KBaIrH6 in F-43m, 193Ir Mössbauer spectrum by DFT-r2SCAN -> iridium isomer shift referenced to metallic iridium 0.35 mm/s, quadrupole splitting (QS) at the Ir site 0.00 mm/s
As1 N2 S3 Sc6 in C2/m by DFT-r2SCAN -> main component Vzz of the EFG tensor at As 1.11 ×10²¹ V/m², asymmetry parameter η of the As EFG tensor 0.87, magnitude of the As quadrupole coupling constant 8.35 MHz, max. NQR freq. (As) 4.67 MHz, main component Vzz of the EFG tensor at N -1.04 ×10²¹ V/m², asymmetry parameter η of the N EFG tensor 0.43